Calculated properties

Sc₂NiIn₂Sn₄ (Cmmm); r2SCAN meta-GGA; dNN(Ni–In): 2.66 Å; dNN(Ni–Sn): 2.66 Å; minimum Sn–Sn interatomic distance: 2.98 Å; dNN(Sc–Sn): 3.04 Å
LaY5Se6 (C2/m); r2SCAN meta-GGA; dNN(Y–Se): 2.83 Å; dNN(La–Se): 2.99 Å
CuCdCr₄O₈ (I-4m2); r2SCAN+U; formation energy per atom: -2.01 eV per atom
ScPd₁₄In (P4/mmm); r2SCAN meta-GGA; density of electronic states at εF: 0.96 per eV per atom
TaV₂Sb (Ama2), 121Sb Mössbauer effect; r2SCAN meta-GGA; δIS (Sb, rel. to InSb): 3.62 mm/s; Sb quadrupole coupling constant: -1.16 mm/s; zz component of the Sb electric-field-gradient tensor in its principal axis system: 2.63 ×10²¹ V/m²; asymmetry parameter of the electric field gradient at Sb: 0.30
Sr₂Pd₂In (Immm); r2SCAN meta-GGA; Bader volume averaged over Sr sites: 20.6 Å^3; Bader volume averaged over Pd sites: 28.9 Å^3; Bader volume averaged over In sites: 30.2 Å^3
C₄HN₅ (P2₁/c); r2SCAN + SOC; spin splitting of the valence band: 0.00 meV; valence-band spin-splitting strength αv: 0.00 eV Å; spin-orbit-induced spin splitting in the conduction band: 0.00 meV; spin-splitting parameter α of the conduction band: 0.00 eV Å
WNiRh₂ (Pmmn); r2SCAN meta-GGA; elastic modulus c11: 517 GPa; elastic modulus c12: 184 GPa; elastic modulus c13: 219 GPa; elastic modulus c22: 467 GPa; elastic modulus c23: 203 GPa; elastic modulus c33: 452 GPa